DFT results

| Formula | Symmetry | System | Method | Remark | Mean electron effective mass [electron masses] | experimental value |
|---|---|---|---|---|---|---|
| rhombohedral CdS (cadmium sulfide) | R-3m | - | GLLB-SC | - | 0.18 | CdS (P63mc): electron mass 0.2 m_e (300 K) |
| monoclinic K4InBrCl4 | Cm | -2.4% (001) biaxial strain | r2SCAN meta-GGA | doubtful | 0.62 | - |
| triclinic Al3InP4S12Se4 | P1 | - | DFT-LDA | - | 0.92 | - |
| AgGaP2SeS5 | P1 | - | rev-vdW-DF2 | - | 0.28 | - |
| rhombohedral SrLa2SnO6 | R-3 | in the CaLa2SnO6 lattice | HSE06 hybrid DFT | - | 0.49 | - |
| rhombohedral LuSF | R-3m | - | TASK | - | 0.56 | - |
| Au2GeSe3 | Cmc21 | +1.5% biaxial strain in the (100) plane | rev-vdW-DF2 | - | 0.31 | - |
| monoclinic C2H9N4Te4P | Cc | - | PBEsol+D3 | - | 0.91 | - |